Calculated properties

When GeH4 adsorbed on the hydroxylated monoclinic HfO2 (001) surface (7.6 bridging OH/nm²) (coverage 0.95 per nm², intact) is calculated with r2SCAN+rVV10, the shortest bond from adsorbate H to surface Hf is 2.70 angstrom and the largest change in Ge-H bond length on adsorption is 0.017 angstrom.